Simulation summary

| formula | space group | case | functional | defect's formation energy in mid-gap, under the growth that favours it [eV] |
|---|---|---|---|---|
| ZnMg8N6 | P63/mcm | tin atom occupying a nitrogen lattice site (Sn_{N}) | the study of a defect (r2SCAN, against HSE06's band edges) | 5.19 |